crystal; space group; case; method; remark; result
an O vacancy near the interface of HfO2 on Si(001); -; 1.1 Å into the amorphous HfO2 from interface 1, the upper (001) face of Si against HfO2, total charge +2, reaction: H in the O vacancy + H on a nearby anion → the vacancy + H2; HSE06; "one path at one site in one model; not checked against measurements"; "barrier for the forward reaction 2.87 eV; back-reaction barrier, Eb,rev 0.03 eV; ΔE_rxn 2.84 eV"
4H-SiC; P6₃mc; point defect Ag_Si, 4H polytype, charge 0, spin 3/2, on the hexagonal site of Si, about C3v symmetry, nucleus: Si with 4 C at 1.85 to 1.88 Å, 3.12 Å from the atom with the most spin, mean of 3 alike; HSE06; -; "site spin magnetisation (Voronoi-cell integration) 0.012 electrons; s-orbital spin population in the atom's PAW sphere -0.002 electrons; p contribution to the site's PAW-sphere spin magnetisation -0.005 electrons; d-projected spin magnetization within the atom's PAW sphere 0.009 electrons"
Si3N4 on the polar faces of Al0.25Ga0.75N; -; "N atom (bonded to 1 H at 1.02 Å and 2 Si at 1.69 to 1.72 Å; 2.8 Å from the defect's centre; 2.8 Å into the amorphous Si3N4 from the interface at the metal face (0001) of Al0.25Ga0.75N) at an N dangling bond (backed by two Si and one Ga) (charge -1; 1.1 Å into the amorphous Si3N4 from the interface at the metal face (0001) of Al0.25Ga0.75N) in a stack"; PBEsol ΔSCF on HSE06 geometries; "atoms' shifts narrowly missed their lab check; one small model of the interface"; "N 1s chemical shift relative to the same atom in the absence of the defect -0.76 eV; N 1s core-level shift in the initial-state approximation, with respect to the same atom in the absence of the defect -0.75 eV; final-state (screening) contribution to the N 1s binding energy shift relative to the same atom in the defect-free structure -0.01 eV"
an extra Cu atom in amorphous Ta36Si14N50; -; relaxed from the largest voids, mean over sites; r2SCAN; "this method missed its lab check; a learned potential made the glass; other atoms move most in some hops; some hops end in hardly any well; the glass settled further at some sites; an estimate, as the glass settled further at some sites; single hops understate the barrier to diffusion"; transition-state solution energy for the easiest hop, relative to bulk copper 1.79 eV
an extra O atom in amorphous Ta39Al14N47; -; mean over cells, most stable site half filled in equilibrium with ideal triplet O2 gas; r2SCAN; "not checked against measurements; a most stable site has a host atom moved to another place, and a lower one may have been missed; the glass itself settled at a site, which makes this unsure; a learned potential made the glass"; "log₁₀ P (gas pressure P in bar) at 25 °C -149.0; log₁₀ P (gas pressure P in bar) at 100 °C -117.1; log₁₀ P (gas pressure P in bar) at 400 °C -60.6"
hydroxylated (0001) surface of hexagonal La₂O₃ with 10.0 OH groups per nm²; -; "surface O atom (bonded to H and 2 La, and to C of the adsorbate; donating an H bond to O; 0.1 Å above the adsorbate-free surface's top heavy atom) beside intact adsorbed HCOOH, adsorbed at a surface density of 0.83 × 10¹⁴ per cm²"; r²SCAN ΔSCF on r²SCAN+rVV10 geometries; "its lab check passed, but had no case like this; one of several forms of this termination; the surface is metastable, as it has a lower form; at best metastable, as a reacted form is lower; a bond of the surface opens; a little less sure, as it converged slowly"; O 1s BE (vs. E_vac of the adsorbate-free surface, one-point calibration to experiment) 536.15 eV
polar orthorhombic (Pca21) HfO2 with Ce on 12.5% of the cation sites; -; (001) film at -2% biaxial strain, one quasi-random Hf28Ce4O64 cell, uniform polarization reversal with oxygen crossing the cation planes, through Pbcm; r²SCAN+rVV10; -; "average relative displacement of anions and cations on polarization reversal 0.739 Å; effective anion charge averaged over the switching path -2.00 e"
Cu; Fm3̄m; Zr-F complex formed by replacing two Cu atoms with one Zr and one F, 108-site supercell, pair separation 4.49 Å, ideal site separation 4.37 Å, 1 common host neighbor; PBEsol on rescaled r²SCAN geometries; "the same calculation in r2SCAN missed its lab check on indium's pairs in Cu and Ag; the interaction reaches far, so further shells and periodic images may matter"; E_bind (> 0 attractive, < 0 repulsive) 0.069 eV
single Ru adatom on Si(100)-(2×1):H (1 H per Si dimer atom); -; -; r²SCAN+rVV10; "this method missed its lab check on barriers; the search for paths was incomplete; the adatom is metastable, as it's lower once it enters or rearranges the surface; it may sink or react before it hops; it lies within the top layers, so is no ordinary adatom; functionals disagree on its spin"; "adatom migration barrier for hopping in the most favorable direction 1.105 eV; hopping diffusion barrier E_hop along the next-easiest direction after the easiest 1.428 eV"
oxidative attack of aqueous ClO⁻ on the Ge–Si bond of the Ge(OH)₃–SiH₃ cluster model of SiGe; -; 3 more waters included explicitly, 1 mol dm⁻³ etchant, oxidation proceeds stepwise; PBE0-D3(BJ)/SMD//B3LYP-D4; "this method missed its lab check; the change with temperature is unreliable; only the oxidant's O transfer was searched, and its Cl transfer may be much faster; ωB97M-V's barriers for Ge and SiGe are far above those from measured etch rates"; base-10 logarithm of the per-bond Eyring rate in s⁻¹ at 80 °C and an etchant concentration of 1 mol L⁻¹ 6.1
Mo atom dissolved interstitially in amorphous Hf₂Si₂O₅N₂; -; net charge +3, mean of per-cell minimum-energy sites; r2SCAN; a learned potential made the glass; "Bader charge on the Mo atom 1.83 e; net spin magnetization 3 Bohr magnetons"
gas-phase ligand-exchange reaction GaF₃ + Ga(CH₃)₃ → Ga(CH₃)F₂ + Ga(CH₃)₂F; -; -; ωB97X-D3(BJ); -; "entropy of reaction at 298 K and 1 bar 20.6 J/(mol K); ΔZPE of reaction 2.1 kJ mol⁻¹"
vitreous Ta₂O₅; -; reaction Ta-O + H2S → Ta-SH + H-O of one molecule with one Ta-O bond, scission of one 1.94 Å bond chosen for its low-energy product, with 6 O around the attacked tantalum and 2 Ta subtending 133° at the leaving oxygen; r²SCAN+rVV10; "barely checked against measurements; a learned potential made the glass; other bonds change too; probably about 0.2 eV too low, to judge by coupled cluster on molecules; the search is unsure in glasses with a metal; the attacked bond doesn't fully break; a higher saddle may lie on the way"; barrier height ΔE‡ relative to the infinitely separated molecule and glass 3.69 eV
bare a-Al₂O₃; -; one impact of a neutral 25 eV H atom, normal incidence, impact line 0.79 Å from an O atom 0.6 Å below the top and 0.88 Å from an Al atom 1.2 Å below the top, slab at 0 K, at peak force on the projectile; r²SCAN molecular dynamics; "one trajectory, not a mean; a learned potential made the glass"; "total force on the impinging particle 33.4 eV/Å; distance between the projectile and the nearest Al atom 0.95 Å; kinetic energy of the projectile 12.93 eV"
wurtzite AlN; P63mc; C on N's site next to Li on Al's site, charge -2, spin 1/2, about C3v symmetry, nucleus: Al with 4 N at 1.87 to 1.90 Å, 4.25 Å from the atom with the most spin, mean of 6 alike; DD-PBE0 on HSE06 geometries; -; "aluminum-27 nuclear quadrupole coupling eQV_zz/h 2.21 MHz; site spin magnetisation (Voronoi-cell integration) 0.002 electrons"
monoclinic ZrO₂; P2₁/c; point defect Zrᵢ, total magnetic moment 0 μB for q = 0 and 1 μB for q = -1, metastable configuration at q = 0; DD-r²SCAN + one-dimensional multiphonon theory with HSE06 coupling; "a lower electronic state was found; the carrier changes its orbital on the way; one vibration describes it poorly; from an extrapolated curve; near or past the s-wave limit, so it only shows fast capture; such values missed their lab check badly, and real capture can be far faster"; electron trapping cross-section at 300 K, direct multiphonon mechanism, trap charge 0 before capture 7e-15 cm²